Crystal; Symmetry; System; Functional; Remark; Result
VCo8; I4/mmm; (110) facet, 20.9 Å film; DFT (PBEsol); doubtful; magnetization M 1.12 μB/atom
BaMgO2; P4/nmm; (100) surface, 5.9 Å film; HISS; -; computed smallest direct gap 4.170 eV